initially bare GaAs(110), after adsorbing 6.7 HBr per nm², 1.35 nm² cell
functional: r2SCAN+rVV10
remark: a rebuilt layer, which a real surface needn't reach; from a provisional projection
ICOHP before modification, averaged over the intact back bonds between As and lifted surface Ga bound to 1 added Br: -5.55 eV
mean ICOHP of unbroken Ga–As backbonds after surface modification (lifted surface Ga bound to 1 added Br): -4.79 eV